{"compound": "C on O's site with added F near the interface of amorphous SiO2 on amorphous InGaZnO4 (model 2)", "system": "1.9 Å into the amorphous InGaZnO4 from interface 1", "method": "HSE06", "remark": "one site in one model; one charge is only metastable; includes a wider rearrangement of the stack; an unsure charge correction; its depth differs with its charge; this method missed its lab check", "(+5/+3) charge transition level above the a-InGaZnO4 VBM [eV]": 3.81}